Calculations on a surface Al atom (bonded to 3 N, and to C of the adsorbate; 0.1 Å above the adsorbate-free surface's top heavy atom) beside reacted CF2 (split into CF (on Al and N) and F (on Al)) on bare AlN(10-10) (coverage 1.08 per nm²) with HSE06 ΔSCF on r²SCAN+rVV10 geometries (remark: its lab check passed, but had no case like this; other products may be lower) yield an aluminum 2p3/2 core-electron binding energy shift (ΔCEBE) from the same level in the substrate of 0.97 eV.

Calculations on a Si vacancy near the interface of SiO2 on Si(001) under 1.5% biaxial tension (depth 2.1 Å in Si (interface 1), site coordinated by 4 Si) with r²SCAN (remark: one site in one model; the defect moves or rebonds away from this site; includes a wider rearrangement of the stack; a lower state of another sort isn't counted; the same calculation in HSE06 missed its lab check) yield a Hubbard U of the defect level, U_eff, with q = 0 as the middle charge state of 0.93 eV and a Hubbard U of the defect level, U_eff, with q = -1 as the middle charge state of 0.04 eV.

Calculations on thermal atomic layer deposition of Mo on Mo(110) from MoCl<sub>4</sub> and Si<sub>2</sub>H<sub>6</sub>, with MoCl<sub>4</sub> dosed first (doses: 10 Pa for 2 s then 100 Pa for 10 s, with 5 s purges) with a mean-field microkinetic model on RPBE//rev-vdW-DF2 (worse than guessing on published processes) (remark: this model missed its lab check; some by-products' volatility is assumed; self-limited growth, with solid MoSi2 favoured) yield a net Mo GPC at 200 °C of 1.1 atoms/nm².

With r²SCAN-D4//ωB97X-D3(BJ), we obtain for gaseous Ni(CO)3(PMe3) (name: tricarbonyl(trimethylphosphine)nickel) (remark: not checked against measurements; the double hybrid and the other functionals disagree) an ionization energy without geometry relaxation of 7.70 eV and an IP_ad of 7.46 eV.

Calculations on the gas-phase reaction ZnEtCl → ZnEt + Cl with r²SCAN-D4//PBE0-D3(BJ) yield a bond dissociation enthalpy (BDE) at 298 K of 449.5 kJ/mol.

With one-shot HSE06 on r²SCAN+rVV10 orbitals and geometries, we obtain for a free-standing (010) film of 6 cation layers cut from antipolar orthorhombic (Pbca) Hf0.5Zr0.5O2 (indexed on a 10.0 × 5.2 × 5.1 Å cell, Hf and Zr in alternate planes, bare) (remark: not checked against measurements; the k-mesh can miss a band edge) an ionization energy of the surface with the higher vacuum level of 9.08 eV, a lower of the two faces' vacuum levels minus the valence band edge energy of 8.18 eV, an EA (higher-vacuum-level surface) of 4.34 eV, an electron affinity of the surface with the lower vacuum level of 3.44 eV and a calculated bandgap (counting any surface states) of 4.74 eV.

Calculations on Ru(C<sub>7</sub>H<sub>3</sub>NO<sub>4</sub>)(H<sub>2</sub>O)<sub>3</sub>⁺ (aq) (distorted octahedral, doublet, ligand bound by 2 carboxyl O and 1 ring N; ligand, in any protonation state: dipicolinate) with ωB97M-V/SMD//B3LYP-D4 with no outer waters yield a HOMO energy of -9.559 eV, an energy of the lowest unoccupied molecular orbital (which may be diffuse) of -1.241 eV, a solvation energy ΔE<sub>solv</sub> in implicit solvent of -409.7 kJ/mol and a total dipole moment (COM origin) of 7.29 D.

Calculations on the aqueous reaction H3PO4 + SiH3(OH) → H2O + P(O)(OH)2(OSiH3) (undissociated molecules at 1 mol/L in pure water, no explicit solvent) with ωB97M-V/SMD//B3LYP-D4 (remark: checked against only a few measurements) yield a Gibbs free energy change for the reaction at 25 °C of 2.5 kJ/mol and an electronic reaction energy of -10.7 kJ/mol.

Calculations on polar orthorhombic (Pca21) HfO2 ((111) film at +3% biaxial strain, single domain, axis 1 the long one and 3 along the polarization as counted from fluorite) with r²SCAN (remark: not checked against measurements) yield an elastic tensor component C<sub>11</sub> of 165 GPa, an elastic tensor component C<sub>22</sub> of 366 GPa, an elastic tensor component C<sub>33</sub> of 366 GPa, an elastic tensor component C<sub>23</sub> of 93 GPa, an elastic tensor component C<sub>13</sub> of 16 GPa and an elastic tensor component C<sub>12</sub> of 44 GPa.

With r²SCAN+rVV10, we obtain for bis(ethylcyclopentadienyl)ruthenium adsorbed on a full inhibitor layer of acetylacetone (enol) (bound by Hacac → C5H7O2* + ½ H2; 2.7 per nm²), less one molecule per cell, on bare tungsten(110) (1.48 nm² supercell) a shortest distance from the molecule's C to the surface's W of 2.27 Å, a shortest distance from the molecule's Ru to the surface's W of 2.39 Å, a precursor Ru height above the top non-hydrogen atom of the undisturbed layer of -1.3 Å and a sum of the Bader net atomic charges over the adsorbed molecule of -1.42 e.

With PBEsol on r²SCAN+rVV10 geometries, we obtain for rutile TiO<sub>2</sub>–SnO<sub>2</sub> with (001) superlattice ordering (alternating 2 and 1 cation layers, zero stress, space group P21/c, ideal rutile axes with a ≤ b) (remark: this method missed its lab check; the rutile cell can't hold a distortion that may lower it) an optical dielectric constant along the a axis of 6.14, a high-frequency dielectric constant along b of 6.20 and a c-axis electronic dielectric constant of 7.03.

With CCSD(T)//ωB97X-D3(BJ), we obtain for the electron-attachment-induced fragmentation of vapor-phase IrF<sub>3</sub>(OH) into IrF<sub>2</sub>(OH)⁻ and neutral F (remark: not checked against measurements) a 0 K thermochemical limit for the reaction of 1.04 eV.

Calculations on F incorporated on the C sublattice adjacent to P incorporated on the Si sublattice in 4H-carborundum (4H polytype, charge +1, spin 1/2, on the hexagonal site of Si and the quasi-cubic site of C, about C1 symmetry, nucleus: Si with 4 C at 1.88 to 1.91 Å, 3.09 Å from the atom with the most spin) with DD-PBE0 on HSE06 geometries (remark: the isotropic part lacks core polarization) yield a ²⁹Si Fermi contact term of -20.2 MHz and a ²⁹Si anisotropic hyperfine parameter b (with A∥ = a + 2b) of -2.30 MHz.

Calculations on Cu incorporated on the Zn sublattice adjacent to F incorporated on the O sublattice in B4 zinc monoxide (charge +1, spin 1/2, about Cs symmetry, nucleus: Zn with 4 O at 1.96 to 2.01 Å, 3.15 Å from the atom with the most spin, mean of 2 alike) with DD-PBE0 on HSE06 geometries yield a ⁶⁷Zn electric quadrupole coupling e²qQ/h of 7.67 MHz and an atomic spin population (Voronoi partitioning) of 0.004 electrons.

Calculations on Ge-doped Ru(10-11) (one substitutional dopant, site 4.4 Å below the surface) with rev-vdW-DF2 (remark: this method missed its lab check on pure metals) yield a substitutional formation energy E<sub>form</sub> (Ge supplied by solid germanium, Ru removed to solid ruthenium) of 0.28 eV.

Calculations on the protonolysis channel of the gas-phase NbF<sub>5</sub> + (CH<sub>3</sub>)<sub>3</sub>CNH<sub>2</sub> reaction leading to Nb((CH<sub>3</sub>)<sub>3</sub>CNH)F<sub>4</sub> + HF with transition-state theory with Eckart tunneling on PW6B95-D3(BJ)//ωB97X-D3(BJ) (remark: the same calculation in ωB97M-V missed its lab check on rates; the pair may be trapped as a complex) yield a log₁₀[k<sub>∞</sub>(100 °C)/(cm³ molec⁻¹ s⁻¹)] of -19.4, a log₁₀[k<sub>∞</sub>(200 °C)/(cm³ molec⁻¹ s⁻¹)] of -18.3, a log₁₀[k<sub>∞</sub>(300 °C)/(cm³ molec⁻¹ s⁻¹)] of -17.6 and a log₁₀[k<sub>∞</sub>(400 °C)/(cm³ molec⁻¹ s⁻¹)] of -17.0.

Calculations on CH<sub>3</sub>CHCH(ads) → CH<sub>3</sub>CHC(ads) + H(ads) on Al-terminated Al<sub>3</sub>Ti(110) with rev-vdW-DF2 yield a carbon-hydrogen distance in the activated complex (bond being broken) of 1.67 Å, an imaginary frequency of the transition state (magnitude, rigid slab) of 607 cm^-1, a q<sub>Bader</sub>(ads) at the TS of -2.10 e and a ΔZPE‡ (forward) of -0.16 eV.

With transition-state theory on PBEsol, we obtain for a single Ru adatom at a close-packed step of Rh(100) (remark: the same calculation in r2SCAN+rVV10 missed its lab check on barriers; functionals disagree on its spin) a ledge-diffusion hop rate per path along the step bottom at 25 °C of 0.00072 s⁻¹, a ledge-diffusion hop rate per path along the step bottom at 100 °C of 1.1 s⁻¹, a ledge-diffusion hop rate per path along the step bottom at 250 °C of 5000 s⁻¹ and a ledge-diffusion hop rate per path along the step bottom at 400 °C of 520000 s⁻¹.

With HSE06-D3(BJ)//r²SCAN+rVV10, we obtain for an inhibitor layer of 1-octanethiol (bound by OctSH + OH* → C8H17S* + H2O) on a-Al<sub>2</sub>O<sub>3</sub> with a surface OH coverage of 7.2 per nm² (1.11 nm² supercell) (remark: r2SCAN+rVV10 missed its lab check on layers' densities and losses; one patch of a glass that a learned potential made; the slab has a lower form) a stepwise reaction energy per added molecule for a coverage increase from 0 to 0.9 molecules/nm² of -0.57 eV, a stepwise reaction energy per added molecule for a coverage increase from 0.9 to 1.8 molecules/nm² of -0.35 eV, a stepwise reaction energy per added molecule for a coverage increase from 1.8 to 2.7 molecules/nm² of -0.37 eV and a stepwise reaction energy per added molecule for a coverage increase from 2.7 to 3.6 molecules/nm² of -0.15 eV.

With r²SCAN ΔSCF on r²SCAN+rVV10 geometries, we obtain for a C atom (in C4H10OSi; bonded to 3 H and C) of the adsorbed product of the step O-H* + O-Si(nPr)(OMe)2* → (O)2Si(nPr)(OMe)* + MeOH (earlier: Si(nPr)(OMe)3 binds at O-H and loses OMe as MeOH) on amorphous SiO<sub>2</sub> surface at a coverage of 4.1 OH per nm² (areal coverage of 0.69 per square nanometer) (remark: not checked against measurements; one small patch, and a learned potential made the glass; the surface is metastable, as it has a lower form; the product may have lower forms) a core-level C 1s binding-energy shift (relative to C bonded to 3 H and C in gaseous Si(nPr)(OMe)3) of 0.23 eV, an initial-state part of the C 1s shift (relative to C bonded to 3 H and C in gaseous Si(nPr)(OMe)3) of 0.63 eV and a final-state (screening) part of the C 1s shift (relative to C bonded to 3 H and C in gaseous Si(nPr)(OMe)3) of -0.40 eV.

With RPBE, we obtain for Ag diffusion along the Σ5 (210)[001] symmetric tilt grain boundary in fcc Cu (remark: the same calculation in r2SCAN missed its lab check) an E(substitutional Ag) − E(most stable Ag state there) of 0.00 eV, an energy of the Ag–vacancy complex on Cu sites above the most stable Ag configuration there of 0.08 eV and a ΔE<sub>int</sub> for Ag (interstitial or interstitialcy, relative to the most stable Ag state there) of 0.22 eV.

Calculations on an interstitial As atom in beta-gallia (space group C2/m) with HSE06 (remark: a lower state may be missing; this method missed its lab check) yield a most positive stable charge state of 5 e and a lower limit of the stable charge states of -1 e.

With RPBE-D3//r²SCAN+rVV10, we obtain for clean p(2×2) Ge(100) with tilted (buckled) surface dimers and adsorbed ClF<sub>3</sub> (coverage 0.78 per nm², reacted: split into Cl (on Ge) and 3 × F (on Ge), 3 Cl-F bonds opened) (remark: the same calculation in r2SCAN+rVV10 missed its lab check) an E<sub>ads</sub> for reactive adsorption from the gas phase (negative if exothermic) of -10.09 eV.

With r²SCAN, we obtain for barium titanium oxide (space group P4mm) (tetragonal perovskite structure, in shear on (001) along [010], other stresses relaxed) (remark: this method missed its lab check; in r2SCAN the structure is unstable, or nearly so, even before it's strained; earlier instabilities weren't tested) an ideal shear strength (first maximum of the true stress) of 9.96 GPa.

With r²SCAN+rVV10, we obtain for monoclinic (P21/c) Hf0.5Zr0.5O2 with Gd on 12.5% of the cation sites, Ce on 6.25% of the cation sites and compensating vacancies on 3.12% of the O sites (stress-free, one quasi-random Hf13Zr13Gd4Ce2O62 cell) a Born effective charge Z* of Gd (average) of 4.00 e, a Born effective charge Z* of Hf (average) of 5.15 e, a Born effective charge Z* of Zr (average) of 5.21 e, a Born effective charge Z* of Ce (average) of 5.27 e and a Born effective charge Z* of O (average) of -2.60 e.

With RPBE + Boltzmann transport, we obtain for fluorite-type PtGa2 (space group Fm-3m) (remark: the same calculation in r2SCAN missed its lab check) an electron mean free path λ at 295 K, from the ρλ product and the phonon-limited resistivity of 6.08 nm and an electronic mean free path at 295 K, weighted by contribution to the current of 6.50 nm.

Calculations on an O atom (in C5CrO5; bonded to Cr, and to 2 Al and Ni of the surface) of reacted Cr(CO)6 (split into C5CrO5 (on Al and Ni) and CO (on Ni)) on pristine NiAl (110) facet (areal coverage of 1.08 per square nanometer) with r²SCAN ΔSCF on r²SCAN+rVV10 geometries (remark: not checked against measurements; other products may be lower) yield an O 1s binding energy shift relative to O bonded to C in gas-phase Cr(CO)<sub>6</sub> (work function of the adsorbate-free surface added) of -5.04 eV, an O 1s BE shift, initial-state part (adsorbate-free surface WF added, reference: O bonded to C in gas-phase Cr(CO)<sub>6</sub>) of -2.12 eV and a final-state contribution to the O 1s core-level shift relative to O bonded to C in gas-phase Cr(CO)<sub>6</sub>, with the work function of the adsorbate-free surface added of -2.92 eV.

Calculations on one impact of a neutral 12 eV He atom on pristine Si(100) in the p(2×2) asymmetric-dimer structure (incident along the normal, aimed at a point 0.1 Å from the middle of the widest gap between the top atoms, on a line that passes 2.00 Å from Si 1.4 Å below the top and 0.10 Å from Si 2.7 Å below the top, slab at 0 K, depths below the host's highest atom, negative above it) with r²SCAN molecular dynamics (remark: one trajectory, not a mean) yield a PE gain (t = 0.5 fs) of 0.07 eV, a PE gain (t = 3.3 fs) of 0.29 eV, a PE gain (t = 6 fs) of 1.21 eV, a PE gain (t = 9 fs) of 4.07 eV, a PE gain (t = 13.5 fs) of 10.67 eV and a PE gain (t = 14.9 fs) of 8.61 eV.

With LDA, we obtain for a 5-layer stack of BN in Ab Ba Ac Ba Ab stacking (stacking listed bottom to top, anions in uppercase) (remark: not checked against measurements) a valence band edge E<sub>v</sub> relative to the vacuum above the top surface of -6.131 eV and a conduction band edge with respect to the vacuum level above the slab of -1.971 eV.

Calculations on the aqueous cleavage of the Si-O bond of Si(OSiH3)2(OH)-OSiH3 (a cluster model of SiO2) by HF2⁻ (3 further explicit waters, etchant at 1 mol/L, associative path) with DLPNO-CCSD(T)/CBS//B3LYP-D4 plus ωB97M-V/SMD solvation (remark: this method missed its lab check) yield a largest free energy barrier at 25 °C measured from the reactants or any preceding minimum of 58.2 kJ/mol and a common logarithm of the transition-state theory (TST) rate per bond per second in 1 molar etchant at 25 °C of 2.6.

Calculations on an O atom (bonded to 1 In and 2 Ga; 3.40 Å from the defect) at an O vacancy (charge 0; the missing O was bonded to 3 Ga; nearest metals Ga at 1.5 Å, Ga at 1.7 Å, Ga at 2.6 Å, Ga at 3.4 Å and Zn at 3.4 Å) in amorphous phase of In-Ga-Zn-O with 1:2:1 cation stoichiometry with HSE06 on r²SCAN geometries (remark: such values missed their lab check; a learned potential made the glass) yield a ¹⁷O quadrupole coupling constant (C_Q) of 5.25 MHz.

With PBEsol, we obtain for Si at the coincidence interface of Cu(111) with Si-terminated 3C-SiC(111) (one impurity atom per 0.72 nm², near-coincidence match of 13:9 surface cells, in-plane rotation 13.9°, misfit accommodated by straining SiC -1.4% and -1.4%) (remark: the same calculation in r2SCAN missed its lab check; an idealized interface, with no sites tried inside the SiC; the conductor would break within itself first; includes a transfer of charge that parted faces wouldn't have) a free-surface minus interface segregation energy per solute atom (Rice-Wang, negative = embrittling), with the solute on the SiC fracture surface of -0.69 eV.